hybrid DFT (HSE06) run on InCd2SbO6 (space group No. 146), neutral antisite antimony on the cadmium sublattice (6-fold site), 30-atom supercell, elemental reference states (remark: doubtful: it includes the strain energy of another functional's geometry) finished: ΔEf = 1.90 eV
MS1 run on In3Y9O2 (space group No. 164), cadmium substitutional on indium (site 1 of 2), substitution level 1/6 (remark: doubtful: it includes the strain energy of another functional's geometry) finished: energy of substitution = 0.51 eV
SevenNet-0+D3(BJ) (machine-learned potential) run on Rb2KNb3O9 (space group P3m1) finished: formation energy per atom = -2.49 eV atom⁻¹
hybrid DFT (HSE06) run on (11-20)-oriented AuMn2N surface (space group No. 166), 4.3 Å slab finished: calculated VBM–CBM gap = 0.00 eV
hybrid DFT (HSE06) run on (10-10)-oriented Al2GaC surface (space group No. 194), 5.3 Å slab finished: electronic DOS in a window of about ±0.2 eV centered on the Fermi energy = 0.277 states/eV per atom
DFT (PBEsol) run on (110)-oriented orthorhombic Mo2C surface, 3.7 Å slab finished: specific surface energy = 3.22 J/m²
hybrid DFT (HSE06) run on FrLiZnSe2 (space group I-4m2) finished: effective mass of electrons = 0.18 m₀
AM05 run on (10-10)-oriented Pb3MgS2Se2 surface (space group No. 166), 3.6 Å slab finished: valence band maximum below the vacuum level = 4.25 eV
hybrid DFT (HSE06) run on In4PAs2Sb (space group No. 121) finished: calculated largest gap near EF = 0.456 eV, calculated energy separation between the highest filled and lowest empty states = 0.456 eV
DFT (r2SCAN) run on Ti3SiCN (space group No. 164), neutral missing nitrogen atom, simulation box of 48 atoms finished: electronic DOS in a window of about ±0.4 eV centered on the Fermi energy = 0.358 states/eV per atom
r2SCAN+SOC run on AlMoNbC (space group No. 186), neutral antisite aluminum on the niobium sublattice, simulation box of 32 atoms finished: electronic DOS in a window of about ±0.4 eV centered on the Fermi energy = 0.410 states/eV per atom
HISS run on (100)-oriented In3Ag2 surface (space group No. 12), 9.0 Å slab finished: work function φ = 4.31 eV